Calculations on amorphous tin-zinc oxide with a cation ratio of Sn:Zn = 1:2 with TASK (remark: a learned potential made the glass; not checked against measurements) yield an average electron effective mass of 0.283 m₀.
Calculations on gaseous Rh(chd) (name: (1,3-cyclohexadiene)rhodium) with ωB97X-D3(BJ) yield a ZPE of 3.382 eV.
Calculations on the gas-phase ion-pair formation e⁻ + WF5(NEt2) → WF5⁻ + NEt2⁺ (rearranged) + e⁻ with PBE0-D3(BJ)//ωB97X-D3(BJ) (remark: not checked against measurements) yield a reaction threshold energy from thermochemistry at 0 K of 5.98 eV.
Calculations on electron-impact dissociative attachment of FeH₂(CO)₂ gas forming FeH(CO)₂ and H⁻ with r2SCAN-D4//ωB97X-D3(BJ) (remark: not checked against measurements; a ground state's spin is unsure) yield a reaction threshold energy from thermochemistry at 0 K of 2.01 eV.
With HISS, we obtain for molybdenum at an interstitial site in m-HfO₂ (net spin 2 μB at charge +2 and 1 μB at charge +1, in a metastable form at charge +1) a configuration coordinate displacement ΔQ for the +2/+1 transition of 2.24 amu^½ Å and a maximum displacement of any atom between the q = +2 and q = +1 geometries of 0.09 angstrom.
Calculations on a Si atom (in H7NSi3; bonded to 3 H and N, and to Ti of the surface) of reacted trisilylamine (split into H8NSi3 (on Si and Ti) and H (on Si and Ti)) on clean (001)-oriented C54 TiSi₂ surface (coverage 0.64 per nm²) with r2SCAN ΔSCF on r2SCAN+rVV10 geometries (remark: not checked against measurements; the thin slab distorts; the surface is metastable, as it has a lower form; other products may be lower) yield a vacuum-referenced Si 2p3/2 BE shift (adsorbate-free substrate's work function added) from the gas-phase SiH₃(NSi₂H₆) value for Si with bonds to 3 H and N of -2.08 eV, an initial-state part of the Si 2p3/2 shift (relative to Si bonded to 3 H and N in gaseous SiH3(NSi2H6), after adding the adsorbate-free surface's work function) of 0.38 eV and a final-state (screening) part of the Si 2p3/2 shift (relative to Si bonded to 3 H and N in gaseous SiH3(NSi2H6), after adding the adsorbate-free surface's work function) of -2.46 eV.
With B2GP-PLYP-D3(BJ)//ωB97X-D3(BJ), we obtain for dissociative ionization of gas-phase CFCl by electron impact to give CCl⁺ + F + 2e⁻ (remark: this method's mean absolute error is over its lab check's limit) a reaction threshold energy from thermochemistry at 0 K of 13.73 eV.
Calculations on the reaction O-H* + AlCl3 → O-AlCl2* + HCl (first ligand exchange) on hydroxylated (0001) surface of α-Al₂O₃ with a bridging OH density of 15.3 nm⁻² (1.37 nm² cell) with RPBE//r2SCAN+rVV10 (remark: not checked against measurements) yield an adsorption energy before reaction (negative if bound) of -1.38 eV, an overall reaction energy, from separated reactants to separated products of -0.73 eV, an E_rxn at the most stable site found (separated products vs. separated reactants) of -0.88 eV, a product-complex energy relative to the separated reactants (products adsorbed, not yet desorbed) of -0.94 eV and a desorption energy of the volatile product of 0.21 eV.
With scalar-relativistic Hartree-Fock, we obtain for an isolated pair of neutral Ar and I atoms (lowest electronic state found, relative to the separate atoms) (remark: not checked against measurements) an interaction potential at an internuclear distance of 0.25 Å of 9884.6 eV, an interaction potential at an internuclear distance of 0.3 Å of 6538.8 eV, an interaction potential at an internuclear distance of 0.35 Å of 4415.7 eV, an interaction potential at an internuclear distance of 0.4 Å of 3108.8 eV, an interaction potential at an internuclear distance of 0.45 Å of 2269.5 eV and an interaction potential at an internuclear distance of 0.5 Å of 1709.3 eV.
With transition-state theory on rev-vdW-DF2//r2SCAN+rVV10, we obtain for RuO4 adsorbed on a full inhibitor layer of thiophene (bound by thiophene → C4H4S*; 2.5 per nm²), less one molecule per cell, on bare Ru(0001) slab (1.57 nm² cell) (remark: not checked against measurements; with estimated vibrations) an activation energy for molecular desorption from the Arrhenius equation at 250 °C of 3.30 eV, a 150 °C rate constant for desorption as the intact molecule, as log10(k/s⁻¹) of -21.6, a 250 °C rate constant for desorption as the intact molecule, as log10(k/s⁻¹) of -14.0 and a 350 °C rate constant for desorption as the intact molecule, as log10(k/s⁻¹) of -9.0.
With r²SCAN, we obtain for an O atom (bonded to 2 In and 1 Ga; 3.26 Å from the defect) at interstitial H (charge -1; as a hydroxyl; nearest metals In at 2.4 Å, Zn at 2.6 Å, In at 2.8 Å, In at 2.8 Å and In at 3.1 Å) in amorphous In-Ga-Zn oxide (In:Ga:Zn = 4:1:1) (remark: not checked against measurements; a learned potential made the glass; metals trap two of the electrons, and in HSE06 such forms are almost never as stable as charge +1; includes a lasting rearrangement of the glass; without the cell's charged background, about 0.2 eV higher per unit of positive charge; with the core hole its sign may differ) an O 1s binding energy shift in the initial-state approximation, relative to the O mean in the pristine film of -0.21 eV and an initial-state ΔBE(O 1s) vs. the same atom without the defect of -0.27 eV.
With HSE, we obtain for diffusion of nitrogen-site oxygen via nitrogen vacancies in β-Si₃N₄ (path: the lowest for long-range travel along one line, charge +2) (remark: a rival form or path lies close; the pair may not be bound; not checked against measurements) an activation volume for migration (positive when the barrier increases with pressure) of 2.6 Å3, a strain derivative of the migration barrier for biaxial strain in the (001) plane (tensile positive) of 114 meV/%, a lower limit over orientations of the slope of hopping barrier versus tensile strain, uniaxial loading along [100] of -8 meV/% and a largest (most positive) strain coefficient of the migration energy among orientations, under uniaxial tension along [100] of 109 meV/%.